Calculated properties

1. monoclinic CsBiO$_2$ [C2/c]: DFT (r2SCAN) Frohlich constant for electrons 3.57, polaronic binding energy of a conduction electron 138 meV, polaron effective mass m*$_p$ (electron) 2.1 m₀, Fröhlich α (holes) 6.80, average LO phonon energy 37 meV
2. InGaF4 [Cmcm]: DFT (r2SCAN) Frohlich constant for electrons 5.54, Fröhlich α (holes) 11.0, average LO phonon energy 26 meV